First-principles data

transition-state theory on HSE06-D3(BJ)//r2SCAN+rVV10 gives the reaction [C4H10O2Si]H* + MoCl5 → [C4H10O2Si]MoCl4* + HCl at a full inhibitor layer of butyltrihydroxysilane (bound by Si(nBu)(OH)3 + H* → SiC4H11O2* + H2O; 2.8 per nm²), less one molecule per cell, on a-SiO₂ (4.1 OH/nm²) (1.45 nm² surface unit cell, gas-phase pressure of 10 Pa) (remark: not checked against measurements; an unconfirmed saddle; one patch of a glass that a learned potential made; the separated products may be too high; the slab has a lower form; with estimated vibrations) a log10(net TOF / s⁻¹) at 250 °C, without competing reactions of 2.5, a log10(net TOF / s⁻¹) at 400 °C, without competing reactions of 1.9 and a log10(net TOF / s⁻¹) at 550 °C, without competing reactions of 1.5.
HSE06-D3(BJ)//r2SCAN+rVV10 predicts that the reaction N-SiH3* + N → N-SiH2* + NH (hydrogen abstraction by a radical; following N-H* + SiH3(NiPr2) → N-SiH3* + HNiPr2; the grafted Si is bonded to one NH of the surface) on β-Si₃N₄(0001) terminated with 6.0 NH₂ and 6.0 NH groups per nm² (1.50 nm² supercell) (remark: not checked against measurements) has a reaction energy from separated reactants to separated products of 0.19 eV, a relative energy of the adsorbed product state before desorption (separated reactants = 0) of -0.01 eV and a desorption energy E_des of the gaseous product of 0.21 eV.
PBEsol on r2SCAN geometries gives vacancy-mediated migration of W in rhodium metal [Fm3̄m] (occupying the Rh lattice site, associated with a missing Rh atom) (remark: the same calculation in r2SCAN missed its lab check on differences between solutes) an intrinsic diffusion activation energy (equilibrium vacancies) of 4.50 eV and a Q at fixed vacancy concentration of 2.33 eV.
r2SCAN on r2SCAN+rVV10 geometries gives reacted CF2 (split into CF (on Al and Ni) and F (on Al)) on bare NiAl(110) (coverage 1.08 per nm²) (remark: other products may be lower) a Φ_(surface+adsorbate) of 5.08 eV.
r2SCAN + transition-state theory with a kT/h prefactor predicts that a Si dangling bond (backed by three Si) near the interface of Si2N2O on Si(001) (1.0 Å into the Si from interface 2, total charge 0, reaction: Si-H + H′2 → Si-H′ + HH′) (remark: one path at one site in one model; the same calculation in HSE06 missed its lab check) has a log10 of the ZPE-corrected forward rate constant in s⁻¹ at 125 °C of -10.4, a log10 of the ZPE-corrected forward rate constant in s⁻¹ at 400 °C of -0.7, a base-10 logarithm of the reverse rate constant (s⁻¹) including zero-point energy at 125 °C of -10.4 and a base-10 logarithm of the reverse rate constant (s⁻¹) including zero-point energy at 400 °C of -0.6.
HSE06 ΔSCF on r2SCAN geometries predicts that a Rh atom occupying a Hf lattice site in monoclinic hafnia (charge -1, atom: O with 3 Hf at 2.14 to 2.26 Å and 1 Rh at 2.23 Å, 2.2 Å from the defect) (remark: such values missed their lab check) has an O 1s core-level shift relative to the same site in the perfect crystal of -0.64 eV and a ΔEB(O 1s) relative to the perfect-crystal O site average of -0.38 eV.
r2SCAN+rVV10//rev-vdW-DF2 gives solid Mo(C4H6)(C5H5)(allyl) (C4H6 has SMILES C=CC=C) (molecular crystal, space group P21/c, 4 formula units per primitive cell) (remark: the same calculation in rev-vdW-DF2 missed its lab check on differences between like compounds) a static sublimation energy without vibrational contributions of 107.5 kJ/mol and an enthalpy of sublimation at 298 K, estimated as the static sublimation energy minus 2RT of 102.5 kJ/mol.
B2GP-PLYP-D3(BJ)//ωB97X-D3(BJ) predicts that the GeCl⁺ + NH₂⁻ channel in the electron-impact ion-pair dissociation of gas-phase GeCl(NH₂) (remark: not checked against measurements) has a reaction threshold energy from thermochemistry at 0 K of 10.45 eV.
PBE0-D3(BJ) predicts that the gas-phase reaction Zr(OtBu)4 + H2O → Zr(OH)(OtBu)3 + tBuOH (remark: not checked against measurements; the saddle lies below the separated products; the reactants first form a complex; the barrier from the reactants' complex may be much higher) has a HTS − ΣH(separated reactants) at 298 K, one step of -13.1 kJ/mol and a ΔS^‡ of the elementary step at 298 K and 1 bar, vs. separated reactants of -203 J/(mol K).
r2SCAN on r2SCAN+rVV10 geometries gives a surface Mo atom (bonded to H and 10 Mo, and to Si of the adsorbate; level with the adsorbate-free surface's top heavy atom) beside the adsorbed product of the step SiH2Cl* → SiH2* + Cl* (earlier: SiH2Cl2 dissociates at its bond to Cl) on bare Mo(110) slab (surface coverage 0.89 nm⁻²) (remark: the product may have lower forms) a Bader charge on Mo in the ground state of 0.13 e and a Bader charge on core-ionised Mo, counting the hole's positive charge of -0.36 e.
r²SCAN gives substitutional Sb on the Te site at the (111) intrinsic stacking fault in cadmium telluride [F4̄3m] (charge state -1) (remark: not checked against measurements) a dopant segregation energy at the site closest to the fault plane, taken from the side of the polar fault with the lower dopant energy, negative values meaning segregation is favored of 0.022 eV and a minimum segregation energy over sites near the planar fault, for the side of the polar fault on which the defect has the lower energy, negative if bound to the fault of 0.006 eV.
optB88-vdW//r2SCAN+rVV10 gives an inhibitor layer of pyridine (bound by pyridine → C5H4N* + H*) on bare C54-TiSi2(001) (1.57 nm² cell) (remark: r2SCAN+rVV10 missed its lab check on layers' densities and losses; the slab has a lower form) a differential adsorption reaction energy per molecule, 0 → 0.6 molecules/nm² (negative = exothermic) of -1.50 eV, a differential adsorption reaction energy per molecule, 0.6 → 1.3 molecules/nm² (negative = exothermic) of -1.89 eV, a differential adsorption reaction energy per molecule, 1.3 → 1.9 molecules/nm² (negative = exothermic) of -1.55 eV, a differential adsorption reaction energy per molecule, 1.9 → 2.6 molecules/nm² (negative = exothermic) of -1.31 eV, a differential adsorption reaction energy per molecule, 2.6 → 3.2 molecules/nm² (negative = exothermic) of -1.45 eV and a differential adsorption reaction energy per molecule, 3.2 → 3.8 molecules/nm² (negative = exothermic) of -0.82 eV.
r2SCAN-D4//ωB97X-D3(BJ) gives the vapor-phase ligand metathesis of WF₆ with Al(CH₃)₂Cl giving WClF₅ and Al(CH₃)₂F (remark: not checked against measurements) a 298 K enthalpy of the transition structure for elementary step 1 of 2 on the singlet PES relative to infinitely separated reactants of -3.5 kJ/mol.
ωB97M-V//ωB97X-D3(BJ) predicts that the gas-phase reaction e + Ir(CO) → Ir⁺ + CO + 2e (remark: not checked against measurements; a ground state's spin is unsure) has a reaction threshold energy from thermochemistry at 0 K of 11.35 eV.
vdW-DF2 predicts that SiMe3F adsorbed on bare RuAl(110) (non-dissociative adsorption, θ = 1.00 nm⁻²) (remark: the same calculation in r2SCAN+rVV10 missed its lab check; at best metastable, as a reacted form is lower in r2SCAN+rVV10) has a binding energy to the surface (negative if bound) of -0.42 eV.
harmonic transition-state theory on optB88-vdW//rev-vdW-DF2 predicts that CH₃C(O)₂CHC(CH₃)O* dissociation to acac* and O* on Co(0001) (acac: acetylacetonate) (remark: the same calculation in rev-vdW-DF2 missed its lab check on barriers) has a log10(k1/s⁻¹), forward step, T = 200 °C of 12.1, a log10(k1/s⁻¹), forward step, T = 300 °C of 12.3, a log10(k1/s⁻¹), forward step, T = 400 °C of 12.4 and a lg(k_rev/s⁻¹) at 300 °C, site-normalised, unit coverages of 4.5.
ωB97M-V without VV10//ωB97X-D3(BJ) gives gaseous HfH4 (name: hafnium tetrahydride) (remark: not checked against measurements) a mean electronic polarisability at zero frequency of 7.09 Å^3.
r2SCAN-D4//ωB97X-D3(BJ) predicts that gaseous HfPh(OMe)3 (name: trimethoxo(phenyl)hafnium) (remark: not checked against measurements; the ion is at best metastable) has an EA (adiabatic) of -0.28 eV and an anion vertical detachment energy of 0.85 eV.
HSE predicts that a Si DB backed by three O atoms near the Si(110)/SiO₂ interface (4.3 Å into the a-SiO₂ from interface 2) (remark: one site in one model; this method missed its lab check) has a defect level (+1/0) above EV of silicon of 0.85 eV.
harmonic transition-state theory on optB88-vdW//rev-vdW-DF2 gives the reaction Al(N(CH3)2)2(Cp)* → Al(N(CH3)2)2* + (Cp)* on Al/Ir-terminated IrAl(110) (remark: the same calculation in rev-vdW-DF2 missed its lab check on barriers; the barrier may be too low, as DFT didn't follow the whole path) a log10(k1/s⁻¹), forward step, T = 200 °C of 8.7, a log10(k1/s⁻¹), forward step, T = 300 °C of 9.6, a log10(k1/s⁻¹), forward step, T = 400 °C of 10.2, a lg(k_rev/s⁻¹) at 300 °C, site-normalised, unit coverages of 4.3 and a base-10 logarithm of the reactive sticking coefficient at 300 °C of 0.0.
PBEsol + Boltzmann transport with electron-phonon scattering predicts that lutetium monosilicide [Cmcm] (unit cell chosen so that c < a < b) (remark: the same calculation in r2SCAN missed its lab check on Hall coefficients for a constant mean free path; so anisotropic that a polycrystal's value can lie far from the mean) has an ordinary low-field Hall coefficient RH for B ∥ a at 295 K (negative for electrons) of 0.730 ×10⁻¹⁰ m³/C, a normal Hall coefficient at 295 K (low field along b, negative for n-type conduction) of 2.06 ×10⁻¹⁰ m³/C, a low-field ordinary Hall coefficient RH at 295 K for B ∥ c of 6.45 ×10⁻¹⁰ m³/C, an ordinary Hall effect (OHE) coefficient averaged over orientations at 295 K (weak field, negative for electrons) of 3.08 ×10⁻¹⁰ m³/C and a μ_Hall (295 K, e-ph scattering only, from direction-averaged quantities) of 17 cm2/V·s.
r²SCAN predicts that an O vacancy with added 2 F near the interface of amorphous SiO2 on amorphous InGaZnO4 (model 2) (0.4 Å into the amorphous SiO2 from interface 1) (remark: one site in one model; shallow levels aren't counted) has a stable charge q between the valence and conduction band edges of a-InGaZnO₄ of 0.00 e.
LAK on r2SCAN geometries predicts that an O atom (bonded to 2 Ga and 1 Zn; 2.78 Å from the defect) at an O vacancy holding one H (charge +1; as H on metal; the missing O was bonded to 1 In, 2 Ga and 1 Zn; nearest metals Ga at 1.9 Å, Ga at 2.2 Å, In at 2.3 Å, Zn at 2.5 Å and Ga at 3.0 Å) in amorphous InGaZnO₄ with a low mass density of 4.75 g cm⁻³ (remark: such values missed their lab check; a learned potential made the glass) has a NQCC C_Q for ¹⁷O of 5.30 MHz.
one-shot HSE06 on r2SCAN+rVV10 orbitals and geometries predicts that a free-standing (001) film of 7 cation layers cut from rutile (P42/mnm) GeO2 (bare) (remark: this method missed its lab check; the k-mesh can miss a band edge) has an ionisation energy I from bulk Ev (mean of top and bottom faces) of 8.14 eV.
rev-vdW-DF2 predicts that CH₂C(CH)O* dissociation into CH₂CO* and CH* on Ir(111) (remark: this method missed its lab check) has a forward activation barrier from the adsorbed reactant of 0.41 eV.
transition-state theory with Eckart tunneling on r2SCAN-D4//ωB97X-D3(BJ) predicts that the gas-phase abstraction Ir(EtCp)(chd) + OH → Ir(cyclo[CH2CHCHCHCHCH])(EtCp) + H2O (chd: 1,3-cyclohexadiene) (remark: not checked against measurements; part of the path wasn't followed, so the barrier may be higher; overstated, as the saddle lies below the reactants) has a log10 of the bimolecular rate constant in cm³/(molecule·s) at 100 °C (high-pressure limit) of -9.3, a log10 of the bimolecular rate constant in cm³/(molecule·s) at 200 °C (high-pressure limit) of -9.2, a log10 of the bimolecular rate constant in cm³/(molecule·s) at 300 °C (high-pressure limit) of -9.2 and a log10 of the bimolecular rate constant in cm³/(molecule·s) at 400 °C (high-pressure limit) of -9.2.
r²SCAN predicts that tantalum [Im3̄m] (fully relaxed (112)[111̄] shear deformation) has a relative volume change at 28% shear strain of 2.5 %, a relative volume change at 31.5% shear strain of 3.0 %, a relative volume change at 35% shear strain of 3.6 %, a relative volume change at 38.5% shear strain of 4.3 %, a relative volume change at 42% shear strain of 4.9 % and a relative volume change at 45.5% shear strain of 5.5 %.
r2SCAN+rVV10 gives the reaction SiH4(g) + Cl* → H* + SiH3Cl(g) (exchange with a surface group; the two bonds swap partners) at a surface Ge atom next to Si on Cl-terminated Si(001)-(2×1) (2.36 nm² surface cell) a change in zero-point energy on adsorption, before reaction of 0.03 eV.
scalar-relativistic r2SCAN predicts that a pair of neutral S and Tl atoms in vacuum (thallium projectile, sulfur target at rest, energies in the laboratory system, classical scattering by the repulsive branch of the lowest state identified) (remark: not checked against measurements) has a cross-section for nuclear stopping at an energy of 737 eV of 750 eV Å², a cross-section for nuclear stopping at an energy of 2212 eV of 1400 eV Å², a cross-section for nuclear stopping at an energy of 7375 eV of 2530 eV Å² and a cross-section for nuclear stopping at an energy of 22125 eV of 3860 eV Å².
r²SCAN gives the P atom at the [11̄00]-axis symmetric tilt grain boundary on the (112̄2) plane of hcp Ru (areal solute density 1/0.95 nm⁻²) (remark: only its sign was checked against measurements; the host has moments that may be an artifact) a Rice-Wang change in work of separation per solute atom, solute at its most stable site on either fracture surface (negative if embrittling) of -2.57 eV and a solute-induced change in work of separation, with the solute at its most stable site on either fracture surface of -0.44 J/m2.
r2SCAN-D4/SMD//B3LYP-D4 gives aqueous-phase scission of the tungsten–oxygen bond in WO₂(OH)-OWO₂OH (a molecular model for WO₃) by NH₃ (3 extra explicit H2O, [etchant] = 1 M, incoming ligand coordinates to the metal first) (remark: this method missed its lab check; the metal has fewer neighbors than in many solids, so may react far more easily than its film; the metal may hold too few waters; ωB97M-V's barriers on metals are below measured ones; forms with a further bridge, which can be much lower, were left out) an effective activation Gibbs energy at 25 °C (maximum rise above the lowest preceding minimum, reactants included) of 77.1 kJ/mol and a log10(k_Eyring/s⁻¹) per bond at 25 °C with 1 mol/L etchant of -0.7.
ωB97M-V/C-PCM//B3LYP-D4 predicts that water-induced Si–F bond rupture facilitated by HF in Si(OSiH₃)₂(OH)–F (a cluster mimicking fluorinated SiO₂) under aqueous conditions (microsolvated by 3 extra waters, 1 mol/L etchant, associative route) (remark: this method missed its lab check; the change with temperature is unreliable) has a log10(k_Eyring/s⁻¹) per bond at 80 °C with 1 mol/L etchant of -2.0.